First-principles data

We ran DFT-PBEsol on rhombohedral Ba2CuO2F (R-3m) and found that its Hill shear modulus is 13.43 GPa, its Young's modulus (Voigt–Reuss–Hill average) is 36.97 GPa, its C11 is 81.61 GPa, its C12 is 53.88 GPa and its C13 is 38.52 GPa.
When tetragonal LaAsS4 (I41/a) is calculated with SevenNet-0 (machine-learned potential), the Hill shear modulus is 17.65 GPa, the Young's modulus (Voigt–Reuss–Hill average) is 48.07 GPa, the C11 is 82.19 GPa, the C12 is 52.06 GPa, the C13 is 44.40 GPa and the C33 is 78.22 GPa.
When Ba2ZnSeO6 (R-3m) is calculated with PET-MAD-S 1.6 (machine-learned potential), the Hill shear modulus is 62.45 GPa, the Young's modulus (Voigt–Reuss–Hill average) is 159.0 GPa, the C11 is 211.0 GPa, the C12 is 74.62 GPa, the C13 is 62.77 GPa and the C33 is 230.1 GPa.
We ran PET-OMat-S (machine-learned potential) on Hg4MnSe4Te (I-4) and found that its Hill shear modulus is 13.06 GPa, its Young's modulus (Voigt–Reuss–Hill average) is 35.41 GPa, its C11 is 55.12 GPa, its C12 is 31.42 GPa, its C13 is 36.39 GPa and its C33 is 50.80 GPa.
When tetragonal Ti2HfIr2CoAl2 (P-4m2) is calculated with MACE-MPA-0 (machine-learned potential), the Hill shear modulus is 41.34 GPa, the Young's modulus (Voigt–Reuss–Hill average) is 114.5 GPa, the C11 is 235.9 GPa, the C12 is 147.6 GPa, the C13 is 161.7 GPa and the C33 is 156.9 GPa.
We ran MACE-MPA-0 (machine-learned potential) on Nb2NiAl3 (R-3m) and found that its Hill shear modulus is 100.1 GPa, its Young's modulus (Voigt–Reuss–Hill average) is 249.0 GPa, its C11 is 304.4 GPa, its C12 is 91.15 GPa, its C13 is 95.62 GPa and its C33 is 287.3 GPa.
We ran SevenNet-0 (machine-learned potential) on CoAgSn6 (R-3) and found that its Hill shear modulus is 7.80 GPa, its Young's modulus (Voigt–Reuss–Hill average) is 22.44 GPa, its C11 is 77.64 GPa, its C12 is 58.96 GPa, its C13 is 52.33 GPa and its C33 is 69.09 GPa.
When cubic Ag2Sn3Pb (Pn-3m) is calculated with PET-OMat-S (machine-learned potential), the Hill shear modulus is 3.14 GPa, the Young's modulus (Voigt–Reuss–Hill average) is 9.20 GPa, the C11 is 60.40 GPa, the C12 is 37.53 GPa, the C44 is 0.78 GPa and the Poisson's ratio νH in the Hill approximation is 0.466.
We ran Stillinger-Weber (force field) on Cd3ZnSe4 (R3m) and found that its Hill shear modulus is 30.23 GPa, its Young's modulus (Voigt–Reuss–Hill average) is 77.03 GPa, its C11 is 105.4 GPa, its C12 is 38.13 GPa, its C13 is 32.02 GPa and its C33 is 97.09 GPa.
We ran MACE-MPA-0 (machine-learned potential) on Ti3V2Hf3 (Immm) and found that its Hill shear modulus is 20.18 GPa, its Young's modulus (Voigt–Reuss–Hill average) is 56.55 GPa, its Poisson's ratio νH in the Hill approximation is 0.401, its polycrystalline longitudinal elastic wave velocity vl is 3.692 km/s, its polycrystalline transverse sound velocity is 1.502 km/s and its ΘD (elastic) is 192.8 K.
When Ti3Co2Cu (P4/mmm) is calculated with EAM (force field), the Hill shear modulus is 31.38 GPa, the Young's modulus (Voigt–Reuss–Hill average) is 86.79 GPa, the C11 is 131.7 GPa, the C12 is 117.7 GPa, the C13 is 121.3 GPa and the C33 is 126.0 GPa.
When orthorhombic InGa2Al2P5 (C2221) is calculated with SevenNet-l3i5 (machine-learned potential), the Hill shear modulus is 38.32 GPa, the Young's modulus (Voigt–Reuss–Hill average) is 97.50 GPa, the highest Gamma-point phonon wavenumber of the calculated cell is 423.5 cm^-1, the energy relative to the I-4m2 ordering is -8.322 meV/atom, the Poisson's ratio νH in the Hill approximation is 0.272 and the calculated Vickers hardness (empirical relation) is 5.786 GPa.
We ran r2SCAN+D3(BJ) on trigonal Mo2SSe3 (P3m1) and found that its Hill shear modulus is 38.05 GPa, its Young's modulus (Voigt–Reuss–Hill average) is 92.58 GPa, its C11 is 197.9 GPa, its C12 is 49.03 GPa and its C13 is 11.70 GPa.
When WNi7 (P-6m2) is calculated with DFT-r2SCAN, the Hill shear modulus is 93.64 GPa, the Young's modulus (Voigt–Reuss–Hill average) is 249.6 GPa, the C11 is 396.4 GPa, the C12 is 193.0 GPa, the C13 is 156.1 GPa and the C33 is 435.8 GPa.
When tetragonal CoPtRu2Al4 (P4mm) is calculated with SevenNet-0 (machine-learned potential), the Hill shear modulus is 56.05 GPa, the Young's modulus (Voigt–Reuss–Hill average) is 153.6 GPa, the C11 is 259.9 GPa, the C12 is 177.8 GPa, the C13 is 159.9 GPa and the C33 is 260.4 GPa.
When orthorhombic Ni3AgCuGa3 (Pmm2) is calculated with SevenNet-0 (machine-learned potential), the Hill shear modulus is 23.78 GPa, the Young's modulus (Voigt–Reuss–Hill average) is 67.00 GPa, the Poisson's ratio νH in the Hill approximation is 0.409, the polycrystalline longitudinal elastic wave velocity vl is 4.219 km/s, the polycrystalline transverse sound velocity is 1.657 km/s and the ΘD (elastic) is 235.7 K.
We ran DFT-r2SCAN on tetragonal Sc4GaN5 (I-4m2) (on the lattice of In4GaN5) and found that its Hill shear modulus is 53.69 GPa, its Young's modulus (Voigt–Reuss–Hill average) is 140.4 GPa, its C11 is 216.6 GPa, its C12 is 48.51 GPa and its C13 is 97.27 GPa.
We ran EAM (force field) on Ag5Au3 (P4/mmm) and found that its Hill shear modulus is 29.97 GPa, its Young's modulus (Voigt–Reuss–Hill average) is 82.81 GPa, its C11 is 169.4 GPa, its C12 is 76.56 GPa, its C13 is 105.4 GPa and its C33 is 134.7 GPa.
When Ga2TeSe (P-3m1) is calculated with PET-OMAD-S+D3(BJ) (machine-learned potential), the Hill shear modulus is 21.91 GPa, the Young's modulus (Voigt–Reuss–Hill average) is 54.73 GPa, the C11 is 86.45 GPa, the C12 is 25.58 GPa, the C13 is 14.79 GPa and the C33 is 54.76 GPa.
When tetragonal SrSb4O6Br2 (I4/mmm) is calculated with rVV10, the Hill shear modulus is 20.32 GPa, the Young's modulus (Voigt–Reuss–Hill average) is 53.44 GPa, the C11 is 124.7 GPa, the C12 is 74.64 GPa, the C13 is 24.85 GPa and the C33 is 38.65 GPa.
We ran SevenNet-0 (machine-learned potential) on rhombohedral Cd5Se4Te (R3m) and found that its Hill shear modulus is 11.74 GPa, its Young's modulus (Voigt–Reuss–Hill average) is 32.18 GPa, its C11 is 59.33 GPa, its C12 is 33.29 GPa, its C13 is 31.08 GPa and its C33 is 64.73 GPa.
When triclinic AgMnO2 (P-1) is calculated with DFT-PBEsol, the Hill shear modulus is 35.00 GPa, the Young's modulus (Voigt–Reuss–Hill average) is 95.73 GPa, the highest spin magnetic moment among all atomic sites is 3.436 Bohr magnetons, the Poisson's ratio νH in the Hill approximation is 0.367, the polycrystalline longitudinal elastic wave velocity vl is 4.992 km/s and the polycrystalline transverse sound velocity is 2.286 km/s.
When monoclinic Fe3MnCo2Ni6 (Pm) is calculated with PET-OMat-S (machine-learned potential), the Hill shear modulus is 72.76 GPa, the Young's modulus (Voigt–Reuss–Hill average) is 191.0 GPa, the Poisson's ratio νH in the Hill approximation is 0.312, the polycrystalline longitudinal elastic wave velocity vl is 5.589 km/s, the polycrystalline transverse sound velocity is 2.919 km/s and the ΘD (elastic) is 434.2 K.
When tetragonal W8Re (I4/mmm) (on the lattice of Nb8Re) is calculated with PET-OMat-S (machine-learned potential), the Hill shear modulus is 103.4 GPa, the Young's modulus (Voigt–Reuss–Hill average) is 264.8 GPa, the C11 is 343.9 GPa, the C12 is 125.2 GPa, the C13 is 128.9 GPa and the C33 is 350.5 GPa.
When triclinic Hf3TiRh4Si4 (P-1) is calculated with PET-OMAD-S (machine-learned potential), the Hill shear modulus is 85.61 GPa, the Young's modulus (Voigt–Reuss–Hill average) is 221.7 GPa, the highest Gamma-point phonon wavenumber of the calculated cell is 400.6 cm^-1, the energy relative to the Pm ordering is 0.837 meV/atom, the Poisson's ratio νH in the Hill approximation is 0.295 and the polycrystalline longitudinal elastic wave velocity vl is 5.384 km/s.
We ran PET-OMat-S (machine-learned potential) on CaMoMnP2 (I-4m2) and found that its Hill shear modulus is 36.21 GPa, its Young's modulus (Voigt–Reuss–Hill average) is 87.71 GPa, its C11 is 127.8 GPa, its C12 is 77.90 GPa, its C13 is 38.65 GPa and its C33 is 34.70 GPa.
We ran PET-OMat-S (machine-learned potential) on orthorhombic Ni4In (Imma) and found that its Hill shear modulus is 47.20 GPa, its Young's modulus (Voigt–Reuss–Hill average) is 129.0 GPa, its Poisson's ratio νH in the Hill approximation is 0.366, its polycrystalline longitudinal elastic wave velocity vl is 4.936 km/s, its polycrystalline transverse sound velocity is 2.268 km/s and its ΘD (elastic) is 326.5 K.
We ran PET-OMat-S (machine-learned potential) on cubic Cr4AgCdSe8 (F-43m) and found that its Hill shear modulus is 21.03 GPa, its Young's modulus (Voigt–Reuss–Hill average) is 56.89 GPa, its C11 is 86.63 GPa, its C12 is 52.97 GPa, its C44 is 24.42 GPa and its Poisson's ratio νH in the Hill approximation is 0.352.
We ran MACE-MPA-0 (machine-learned potential) on cubic UIrSb (F-43m) and found that its Hill shear modulus is 55.14 GPa, its Young's modulus (Voigt–Reuss–Hill average) is 146.4 GPa, its C11 is 215.4 GPa, its C12 is 105.1 GPa, its C44 is 55.11 GPa and its Poisson's ratio νH in the Hill approximation is 0.328.
When tetragonal Ir2PdSi2 (P4/mbm) is calculated with PET-OMat-S (machine-learned potential), the Hill shear modulus is 74.47 GPa, the Young's modulus (Voigt–Reuss–Hill average) is 202.3 GPa, the C11 is 341.1 GPa, the C12 is 234.1 GPa, the C13 is 129.0 GPa and the C33 is 477.6 GPa.
We ran r2SCAN+D3(BJ) on trigonal indium monosulfide (InS) (P-3m1) and found that its Hill shear modulus is 16.98 GPa, its Young's modulus (Voigt–Reuss–Hill average) is 42.77 GPa, its C11 is 85.25 GPa, its C12 is 26.47 GPa and its C13 is 12.51 GPa.
When AlRuNi2C (P4/mmm) is calculated with PET-OMat-S (machine-learned potential), the Hill shear modulus is 92.64 GPa, the Young's modulus (Voigt–Reuss–Hill average) is 243.1 GPa, the C11 is 357.8 GPa, the C12 is 143.4 GPa, the C13 is 115.6 GPa and the C33 is 482.8 GPa.